Calculated properties

HSE06 on r²SCAN+rVV10 geometries run on a 4-layer stack of GaSe in AbbA BaaB AccA CaaC stacking, sites lettered from the bottom, anions in capitals (remark: not checked against measurements) finished: ΔV (electrostatic potential averaged over atomic sites, layer 2 − layer 1, counted from the bottom) = 9.0 mV, ΔV (electrostatic potential averaged over atomic sites, layer 3 − layer 2, counted from the bottom) = -16.1 mV, ΔV (electrostatic potential averaged over atomic sites, layer 4 − layer 3, counted from the bottom) = -8.6 mV